Simulation summary

O6ScY3 (#148), at 16 GPa / r²SCAN / cell volume per atom: 13 A^3/atom
AsSeTa (#129) / mBEEF / cell volume per atom: 18 A^3/atom
Al2CuIS3 (#8) / PET-OMat-S (machine-learned potential) / cell volume per atom: 23 A^3/atom
Fe2PtNiN (P4/mmm) / rVV10 / cell volume per atom: 12 A^3/atom
Ba3LaAg4 (P4/mmm) / r²SCAN / cell volume per atom: 32 A^3/atom
LuNOV (#123), +4.5% (001) biaxial strain / PBEsol / cell volume per atom: 12 A^3/atom
Hf5Zr3Pt2Cu2 (Cm), at 4.5 GPa / r²SCAN / cell volume per atom: 19 A^3/atom
O4PtSn (#109) / MACE-MPA-0 (machine-learned potential) / cell volume per atom: 12 A^3/atom
ordered Mg0.5Cd0.5CuO2 (#65) / PBEsol / cell volume per atom: 10 A^3/atom
RuTi3Zn2 (#123) / PBEsol / cell volume per atom: 15 A^3/atom
Br2ClCs2ISn (#6) / r²SCAN / cell volume per atom: 47 A^3/atom
In5AlP5Sb (P3m1), +1% uniaxial strain along [1-100] / PET-OMat-S (machine-learned potential) / cell volume per atom: 27 A^3/atom
Ga2P2Sr (#194) / PBEsol / cell volume per atom: 22 A^3/atom
CdNRhSr2 (#123), under uniaxial strain of -2% in the [001] direction / PBEsol / cell volume per atom: 22 A^3/atom
ordered Ta0.25Nb0.75As (#11), at 3 GPa / PET-OMat-S (machine-learned potential) / cell volume per atom: 18 A^3/atom
MgBeMn2Te4 (R3m) / HSE06 (remark: not the ground state) / cell volume per atom: 30 A^3/atom